tetragonal DyPd2Si2(001) surface (I4/mmm), half a layer of Dy termination above Si by DFT (r2SCAN) -> perpendicular relaxation of the outermost dysprosium atoms away from the slab's central plane -0.35 Å
hexagonal Nb3S6V (P6_322), dilute fluorine replacing sulfur (F_S) by DFT (r2SCAN) (remark: with a chemical potential of -2.24 eV for the replaced atom) -> solution energy relative to the elemental solute -3.05 eV